NaP3 (space group R-3m) was studied in DFT-PBEsol, where its average volume per atom equals 30.4 Å^3/atom.

Within DFT-r2SCAN, cobalt monoboride (space group P-6m2) (fixed RuB cell) is found to have an average nearest-neighbour interatomic distance of 2.178 angstrom and a mean distance between the cobalt site and the 6 closest atoms of 2.178 angstrom.

Zr2VB4 (space group Immm) was studied in r2SCAN+rVV10, where its average volume per atom equals 11.0 Å^3/atom.

W4Se5STe2 (space group P1) was studied in r2SCAN+D3(BJ), where its average volume per atom equals 21.6 Å^3/atom.